Relaxed structures from a DFT study of NH2 adsorbed on Mo(321) precovered with 7.2 Br per nm²

They can include metastable forms and reference structures, such as a clean host or a free molecule. Learned potentials proposed many of the starting structures, and made any amorphous part.

A slab (Br8H2Mo66N), relaxed in rev-vdW-DF2 with the first 30 atoms held:
77
Lattice="9.9571 0 0 -1.9914 11.1768 0 0 0 25" pbc="T T F"
Mo 0 0 6
Mo 7.966 1.863 6
Mo 5.974 3.726 6
Mo 3.983 5.588 6
Mo 1.991 7.451 6
Mo 0 9.314 6
Mo 2.987 0.532 6.841
Mo 0.996 2.395 6.841
Mo 8.961 4.258 6.841
Mo 6.97 6.121 6.841
Mo 4.978 7.983 6.841
Mo 2.987 9.846 6.841
Mo 5.974 1.065 7.683
Mo 3.983 2.927 7.683
Mo 1.991 4.79 7.683
Mo 0 6.653 7.683
Mo 7.966 8.516 7.683
Mo 5.974 10.379 7.683
Mo 8.961 1.597 8.525
Mo 6.97 3.46 8.525
Mo 4.978 5.322 8.525
Mo 2.987 7.185 8.525
Mo 0.996 9.048 8.525
Mo -0.996 10.911 8.525
Mo 3.983 0.266 9.366
Mo 1.991 2.129 9.366
Mo 0 3.992 9.366
Mo 7.966 5.854 9.366
Mo 5.974 7.717 9.366
Mo 3.983 9.58 9.366
Mo 6.982 0.811 10.222
Mo 4.998 2.664 10.204
Mo 3.003 4.536 10.233
Mo 1.017 6.387 10.206
Mo -0.98 8.258 10.232
Mo 6.993 10.11 10.201
Mo 0.045 1.304 11.055
Mo 8.003 3.179 11.071
Mo 6.02 5.029 11.061
Mo 4.021 6.905 11.075
Mo 2.033 8.755 11.06
Mo 0.036 10.629 11.074
Mo 4.987 0.01 11.848
Mo 3.002 1.86 11.903
Mo 1.012 3.732 11.857
Mo -0.979 5.583 11.908
Mo 6.992 7.456 11.857
Mo 4.989 9.316 11.892
Mo 7.982 0.467 12.683
Mo 3.999 4.187 12.71
Mo 0.014 7.909 12.715
Mo 5.95 2.319 12.806
Mo 1.976 6.049 12.812
Mo 7.945 9.775 12.807
Mo 0.988 1.193 13.494
Mo 8.968 2.885 13.474
Mo 6.965 4.928 13.5
Mo 4.998 6.629 13.469
Mo 2.992 8.66 13.494
Mo 1.006 10.349 13.477
Mo 3.981 1.567 14.344
Mo 1.91 3.412 14.347
Mo -0.002 5.288 14.336
Mo 5.977 9.05 14.335
Mo 7.898 7.138 14.367
Mo 3.939 10.87 14.36
Br 6.989 3.031 15.269
Br 3.044 6.785 15.265
Br -0.98 10.521 15.307
H 8.204 0.127 15.826
N 5.517 10.55 15.763
Br 3.715 3.364 16.233
Br -0.234 7.06 16.24
Br 0.33 3.66 16.436
Br 4.482 0.023 16.5
Br 6.378 7.571 16.49
H 5.25 10.285 16.717

A slab (Br8H2Mo66N), relaxed in rev-vdW-DF2 with the first 30 atoms held:
77
Lattice="9.9571 0 0 -1.9914 11.1768 0 0 0 25" pbc="T T F"
Mo 0 0 6
Mo 7.966 1.863 6
Mo 5.974 3.726 6
Mo 3.983 5.588 6
Mo 1.991 7.451 6
Mo 0 9.314 6
Mo 2.987 0.532 6.841
Mo 0.996 2.395 6.841
Mo 8.961 4.258 6.841
Mo 6.97 6.121 6.841
Mo 4.978 7.983 6.841
Mo 2.987 9.846 6.841
Mo 5.974 1.065 7.683
Mo 3.983 2.927 7.683
Mo 1.991 4.79 7.683
Mo 0 6.653 7.683
Mo 7.966 8.516 7.683
Mo 5.974 10.379 7.683
Mo 8.961 1.597 8.525
Mo 6.97 3.46 8.525
Mo 4.978 5.322 8.525
Mo 2.987 7.185 8.525
Mo 0.996 9.048 8.525
Mo -0.996 10.911 8.525
Mo 3.983 0.266 9.366
Mo 1.991 2.129 9.366
Mo 0 3.992 9.366
Mo 7.966 5.854 9.366
Mo 5.974 7.717 9.366
Mo 3.983 9.58 9.366
Mo 6.99 0.814 10.227
Mo 5.001 2.658 10.206
Mo 3.006 4.526 10.216
Mo 1.013 6.388 10.205
Mo -0.979 8.262 10.228
Mo 6.991 10.126 10.22
Mo 0.037 1.296 11.069
Mo 7.988 3.176 11.067
Mo 6.022 5.034 11.055
Mo 4.025 6.901 11.056
Mo 2.039 8.751 11.057
Mo 0.049 10.633 11.069
Mo 0.984 3.723 11.828
Mo 5.025 0.009 11.874
Mo 2.999 1.866 11.905
Mo -0.988 5.595 11.912
Mo 6.993 7.46 11.867
Mo 4.998 9.316 11.884
Mo 3.989 4.191 12.697
Mo 0.016 7.906 12.714
Mo 8.017 0.476 12.806
Mo 5.97 2.348 12.809
Mo 1.972 6.033 12.786
Mo 7.995 9.754 12.791
Mo 9.037 2.956 13.446
Mo 1.058 1.161 13.489
Mo 6.927 4.918 13.515
Mo 4.983 6.607 13.458
Mo 2.992 8.61 13.496
Mo 1.025 10.359 13.456
Mo 1.978 3.413 14.342
Mo 0.006 5.291 14.298
Mo 5.978 9.011 14.289
Mo 3.838 10.834 14.299
Mo 3.981 1.619 14.407
Mo 7.875 7.16 14.407
Br 3.072 6.723 15.305
Br -0.81 10.449 15.305
Br 6.363 3.266 15.422
Br 7.999 0.161 15.596
N 3.201 2.89 15.96
Br -0.047 3.316 16.128
H 3.876 3.584 16.299
Br -0.29 6.871 16.322
Br 4.602 0.078 16.549
Br 6.418 7.803 16.548
H 2.755 2.451 16.772

A slab (Br8H2Mo66N), relaxed in rev-vdW-DF2 with the first 30 atoms held:
77
Lattice="9.9571 0 0 -1.9914 11.1768 0 0 0 25" pbc="T T F"
Mo 0 0 6
Mo 7.966 1.863 6
Mo 5.974 3.726 6
Mo 3.983 5.588 6
Mo 1.991 7.451 6
Mo 0 9.314 6
Mo 2.987 0.532 6.841
Mo 0.996 2.395 6.841
Mo 8.961 4.258 6.841
Mo 6.97 6.121 6.841
Mo 4.978 7.983 6.841
Mo 2.987 9.846 6.841
Mo 5.974 1.065 7.683
Mo 3.983 2.927 7.683
Mo 1.991 4.79 7.683
Mo 0 6.653 7.683
Mo 7.966 8.516 7.683
Mo 5.974 10.379 7.683
Mo 8.961 1.597 8.525
Mo 6.97 3.46 8.525
Mo 4.978 5.322 8.525
Mo 2.987 7.185 8.525
Mo 0.996 9.048 8.525
Mo -0.996 10.911 8.525
Mo 3.983 0.266 9.366
Mo 1.991 2.129 9.366
Mo 0 3.992 9.366
Mo 7.966 5.854 9.366
Mo 5.974 7.717 9.366
Mo 3.983 9.58 9.366
Mo 6.985 0.812 10.222
Mo 4.994 2.662 10.201
Mo 3.004 4.535 10.224
Mo 1.018 6.39 10.207
Mo -0.981 8.252 10.231
Mo 6.994 10.116 10.199
Mo 0.042 1.3 11.088
Mo 7.994 3.182 11.057
Mo 6.022 5.032 11.055
Mo 4.024 6.912 11.069
Mo 2.035 8.76 11.055
Mo 0.031 10.635 11.082
Mo 4.992 0.021 11.844
Mo 1.015 3.707 11.831
Mo 2.994 1.855 11.915
Mo -0.969 5.569 11.911
Mo 6.996 7.466 11.859
Mo 4.992 9.317 11.889
Mo 7.974 0.464 12.689
Mo 4.004 4.215 12.696
Mo 0.021 7.897 12.719
Mo 5.95 2.331 12.796
Mo 2.005 6.056 12.788
Mo 7.948 9.759 12.804
Mo 8.94 2.888 13.53
Mo 6.966 4.96 13.49
Mo 4.996 6.641 13.472
Mo 3.003 8.669 13.496
Mo 1.032 10.369 13.464
Mo 0.984 1.121 13.575
Mo 1.934 3.449 14.269
Mo 0.054 5.236 14.272
Mo 5.977 9.049 14.335
Mo 4.013 1.583 14.354
Mo 7.924 7.133 14.4
Mo 3.936 10.881 14.369
Br 6.859 3.124 15.274
Br 3.029 6.818 15.282
Br -0.862 10.236 15.3
H 8.229 0.141 15.795
N 5.536 10.569 15.75
Br 0.168 2.322 15.972
Br 3.562 3.406 16.277
Br -0.38 6.467 16.434
Br 4.537 0.103 16.537
Br 6.393 7.625 16.503
H 5.284 10.315 16.711

A slab (Br8H2Mo66N), relaxed in rev-vdW-DF2 with the first 30 atoms held:
77
Lattice="9.9571 0 0 -1.9914 11.1768 0 0 0 25" pbc="T T F"
Mo 0 0 6
Mo 7.966 1.863 6
Mo 5.974 3.726 6
Mo 3.983 5.588 6
Mo 1.991 7.451 6
Mo 0 9.314 6
Mo 2.987 0.532 6.841
Mo 0.996 2.395 6.841
Mo 8.961 4.258 6.841
Mo 6.97 6.121 6.841
Mo 4.978 7.983 6.841
Mo 2.987 9.846 6.841
Mo 5.974 1.065 7.683
Mo 3.983 2.927 7.683
Mo 1.991 4.79 7.683
Mo 0 6.653 7.683
Mo 7.966 8.516 7.683
Mo 5.974 10.379 7.683
Mo 8.961 1.597 8.525
Mo 6.97 3.46 8.525
Mo 4.978 5.322 8.525
Mo 2.987 7.185 8.525
Mo 0.996 9.048 8.525
Mo -0.996 10.911 8.525
Mo 3.983 0.266 9.366
Mo 1.991 2.129 9.366
Mo 0 3.992 9.366
Mo 7.966 5.854 9.366
Mo 5.974 7.717 9.366
Mo 3.983 9.58 9.366
Mo 6.99 0.801 10.208
Mo 4.989 2.667 10.235
Mo 3.008 4.525 10.204
Mo 1.01 6.4 10.229
Mo -0.976 8.247 10.197
Mo 6.986 10.122 10.223
Mo 0.037 1.321 11.062
Mo 8.004 3.169 11.053
Mo 6.011 5.041 11.075
Mo 4.02 6.896 11.068
Mo 2.028 8.764 11.072
Mo 0.05 10.621 11.059
Mo 4.997 9.319 11.845
Mo 3 1.885 11.866
Mo 1.01 3.728 11.876
Mo -0.98 5.596 11.858
Mo 6.997 7.44 11.895
Mo 3.01 11.152 11.917
Mo 5.99 2.312 12.714
Mo 2.01 6.049 12.716
Mo 7.987 9.787 12.688
Mo 7.962 0.464 12.801
Mo 3.962 4.181 12.818
Mo -0.019 7.915 12.797
Mo 1.004 1.039 13.461
Mo 8.975 3.054 13.489
Mo 6.991 4.751 13.472
Mo 4.984 6.762 13.478
Mo 2.998 8.476 13.548
Mo 0.983 10.541 13.501
Mo -0.054 5.263 14.338
Mo 7.949 7.183 14.337
Mo 5.955 8.998 14.299
Mo 3.995 10.876 14.316
Mo 3.935 1.542 14.4
Mo 1.984 3.438 14.36
Br 0.881 8.656 15.241
Br 9.089 1.223 15.333
Br 5.016 4.895 15.272
N 2.721 2.257 15.984
Br 4.105 8.927 16.2
Br 5.68 1.29 16.349
Br 1.718 5.213 16.274
Br 7.595 8.913 16.313
H 2.084 1.557 16.378
Br 8.3 5.537 16.407
H 3.144 2.767 16.767
